compound; system; method; remark; result
gaseous TaCl(OEt)⁻; triplet, anion of: chloro(ethoxo)tantalum; ωB97X-D3(BJ); a ground state's spin is unsure; E_ZPE 1.927 eV
gaseous [(InF3)2]⁺; doublet, rearranged, cation of: indium trifluoride dimer; ωB97X-D3(BJ); -; "E_ZPE 0.340 eV; harmonic wavenumber of the lowest-frequency vibration 24 cm⁻¹; max. harmonic vib. freq. 702 cm⁻¹"
gaseous SnCl3(SMe)⁺; doublet, cation of: trichloro(methanethiolato)tin; ωB97X-D3(BJ); -; E_ZPE 1.149 eV
gaseous TaCl2I⁻; quartet, anion of: dichloroiodotantalum; ωB97X-D3(BJ); -; E_ZPE 0.062 eV
gaseous ZrCp2Me2⁺; doublet, cation of: bis(cyclopentadienyl)dimethylzirconium; ωB97X-D3(BJ); -; E_ZPE 6.530 eV
gaseous SiF2(NH2); name: amidodifluorosilicon; ωB97X-D3(BJ); -; "E_ZPE 0.858 eV; harmonic wavenumber of the lowest-frequency vibration 118 cm⁻¹; max. harmonic vib. freq. 3697 cm⁻¹"
gaseous TaCl4(dmp); name: tetrachloro(3-dimethylaminopropyl)tantalum; ωB97X-D3(BJ); -; E_ZPE 4.812 eV
gaseous TiCl3(O2CH)⁻; doublet, anion of: trichloro(formato)titanium; ωB97X-D3(BJ); -; "E_ZPE 0.742 eV; harmonic wavenumber of the lowest-frequency vibration 45 cm⁻¹; max. harmonic vib. freq. 3024 cm⁻¹"
gaseous MgH(vinyl)⁻; doublet, anion of: hydrido(vinyl)magnesium; ωB97X-D3(BJ); -; "E_ZPE 1.206 eV; harmonic wavenumber of the lowest-frequency vibration 145 cm⁻¹; max. harmonic vib. freq. 3115 cm⁻¹"
gaseous CH2=C=O; name: ketene; ωB97X-D3(BJ); -; "E_ZPE 0.869 eV; harmonic wavenumber of the lowest-frequency vibration 447 cm⁻¹; max. harmonic vib. freq. 3316 cm⁻¹"
gaseous NbO2Cl⁻; doublet, anion of: chlorodioxoniobium; ωB97X-D3(BJ); -; E_ZPE 0.172 eV
gaseous InI⁺; doublet, cation of: indium monoiodide; ωB97X-D3(BJ); the ion may have a lower form; "E_ZPE 0.012 eV; harmonic vibrational frequency 187 cm⁻¹"
gaseous Hf(NMe2)4; name: tetrakis(dimethylamido)hafnium (TDMAH); ωB97X-D3(BJ); -; E_ZPE 8.882 eV
gaseous SOBr2; name: thionyl bromide; ωB97X-D3(BJ); -; E_ZPE 0.175 eV
gaseous MnH(CO)4⁻; doublet, anion of: tetracarbonylhydridomanganese; ωB97X-D3(BJ); -; E_ZPE 1.087 eV
gaseous Mn(CO)3⁻; triplet, anion of: tricarbonylmanganese; ωB97X-D3(BJ); a ground state's spin is unsure; "E_ZPE 0.623 eV; harmonic wavenumber of the lowest-frequency vibration 63 cm⁻¹; max. harmonic vib. freq. 2004 cm⁻¹"